In3Al3P5Sb (#8) by PBEsol -> cell volume per atom 24.1 A^3/atom